Li2TaNbO6 (R3) was studied in DFT-HSE06, where its computed minimum direct band gap equals 4.979 eV.

Within rev-vdW-DF2, B2NAs (P-6m2) is found to have an average volume per atom of 13.5 A^3/atom.